Calculated properties

Ga-doped monoclinic Hf₀.₂₅Zr₀.₇₅O₂ (P21/c) with Ga on 6.25% of cation sites and charge-compensating vacancies on 1.56% of O sites, relaxed lattice parameters and positions (zero stress), one Zr₂₃Hf₇Ga₂O₆₃ SQS, no configurational averaging / r2SCAN+rVV10 / average Born effective charge of Ga 3.50 e / average Born effective charge of Zr 5.23 e / average Born effective charge of Hf 5.19 e / average Born effective charge of O -2.60 e